First-principles data

Q: What does PBE0-D3(BJ)//ωB97X-D3(BJ) give for gaseous AlI2 (name: aluminium diiodide) (remark: not checked against measurements)?
A: The vertical IP is 8.02 eV, the VEA is 1.89 eV, the EA (adiabatic) is 2.54 eV and the first VDE of the corresponding monoanion is 2.90 eV.